{"formula": "Sr₂PbAl₃Ge₃H₃", "sg": "R3", "xc": "r²SCAN", "remark": "doubtful: the cell and its end members may not have kept one structure", "mixing enthalpy with respect to P3m1 SrAlGeH and P3m1 PbAlGeH [meV atom⁻¹]": 0.381}